Computed values

Calculations on AlSiNSeF$_2$ (Cc, #9) with r2SCAN+rVV10 yield a density of 3.50 g/cc, a formation energy with respect to competing phases of 117 meV atom⁻¹ and a cohesive energy of the solid of 5.18 eV per atom.
Calculations on YFe2GaC (Cmcm) with r2SCAN meta-GGA yield a density of 6.56 g/cc, a formation energy with respect to competing phases of 54 meV atom⁻¹, a cohesive energy of the solid of 5.08 eV per atom and a N(E$_F$) of 0.42 per eV per atom.
With r2SCAN+rVV10, we obtain for CdAlGeAs3 (I-4) a density of 5.01 g/cc, a formation energy with respect to competing phases of 14 meV atom⁻¹ and a cohesive energy of the solid of 3.33 eV per atom.
With r2SCAN+U, we obtain for BaLa2MnO6 (P21) a density of 6.32 g/cc and a formation energy with respect to competing phases of 23 meV atom⁻¹.
With r2SCAN meta-GGA, we obtain for MoO (P-3m1) a density of 7.19 g/cc, a formation energy with respect to competing phases of 210 meV atom⁻¹, a cohesive energy of the solid of 5.61 eV per atom and a N(E$_F$) of 0.21 per eV per atom.
Calculations on ruthenium silicide (Ru$_3$Si) (P4/mmm, #123) with r2SCAN meta-GGA yield a density of 10.59 g/cc, a formation energy with respect to competing phases of 77 meV atom⁻¹, a cohesive energy of the solid of 6.13 eV per atom and a N(E$_F$) of 0.61 per eV per atom.
Calculations on Sc$_4$Ge$_4$NO$_2$F$_{27}$ (P1, #1) with r2SCAN+rVV10 yield a density of 2.97 g/cc and a cohesive energy of the solid of 4.87 eV per atom.
Calculations on GeSbBr$_8$ (P4$_2$/nnm, #134) with r2SCAN+rVV10 yield a density of 3.78 g/cc, a formation energy with respect to competing phases of 91 meV atom⁻¹, a cohesive energy of the solid of 2.38 eV per atom and a N(E$_F$) of 0.03 per eV per atom.